Computed values

formula; case; theory; remark; stable charge with the Fermi level at the VBM of bixbyite In2O3 [e]; stable charge with the Fermi level at the CBM of bixbyite In2O3 [e]
Al on In's site near the interface of amorphous Al2O3 on bixbyite In2O3(001); 6.6 Å into the bixbyite In2O3 from interface 1; r2SCAN; "one site in one model; shallow levels aren't counted"; 2; 0.00